Computed values

ordered Ge0.25Si0.75 (No. 59), +3% biaxial strain in the (001) plane / MACE-MPA-0 (machine-learned potential) / E(ε) − E(0) 14.24 meV/atom / avg. in-plane stress (+ = tension) 3.557 GPa
SrYAl4 (F-43m), +1% biaxial strain in the (110) plane / PET-OMAD-S (machine-learned potential) / E(ε) − E(0) 1.632 meV/atom / avg. in-plane stress (+ = tension) 1.236 GPa
ordered Mg0.5Zn0.5Se (No. 115), +0.75% biaxial strain in the (001) plane / DFT (PBEsol) / E(ε) − E(0) 0.358 meV/atom / avg. in-plane stress (+ = tension) 0.431 GPa
ilmenite-type ZnSnO3, -3% biaxial strain in the (0001) plane / DFT (PBEsol) / E(ε) − E(0) 23.44 meV/atom / avg. in-plane stress (+ = tension) -11.19 GPa
Sr2SnO2SeS (Cm), -0.5% biaxial strain in the (100) plane / PET-OMAD-S (machine-learned potential) / E(ε) − E(0) 0.318 meV/atom / avg. in-plane stress (+ = tension) -0.541 GPa
ordered Ga0.75Al0.25As0.25Sb0.75 (No. 156), -3% uniaxial strain along [11-20], other dimensions held / PET-OMAD-S (machine-learned potential) / E(ε) − E(0) 7.405 meV/atom / uniaxial tensile stress (negative in compression) -2.932 GPa
InAl4N2P3 (No. 160), +3% biaxial strain in the (10-10) plane, other dimensions held / SevenNet-l3i5 (machine-learned potential) / E(ε) − E(0) 18.38 meV/atom / avg. in-plane stress (+ = tension) 5.361 GPa
Ag2CdSnS4 (Pm), +4.5% uniaxial strain along [100], other dimensions held / PET-OMat-S (machine-learned potential) / E(ε) − E(0) 11.50 meV/atom / uniaxial tensile stress (negative in compression) 3.125 GPa